First-principles data

HSE06 ΔSCF on r²SCAN+rVV10 geometries gives a surface Ga atom (bonded to 3 N, and to N of the adsorbate; level with the adsorbate-free surface's top heavy atom) beside intact adsorbed pyridine on pristine GaN (10-10) facet (coverage 1.01 per nm²) (remark: its lab check passed, but had no case like this) a Ga 2p3/2 CLS relative to the substrate component of 0.37 eV.
HSE06 ΔSCF on r²SCAN+rVV10 geometries gives a Ga atom (in C4H10Ga; bonded to 2 C, and to 2 O of the surface) of reacted GaEt3 (split into C4H10Ga (on O) and C2H5 (on Ga)) on clean β-Ga2O3(010) slab (coverage 0.73 per nm²) (remark: its lab check passed, but had no case like this; the surface is metastable, as it has a lower form; other products may be lower) a Ga 2p3/2 CLS relative to the substrate component of -0.31 eV.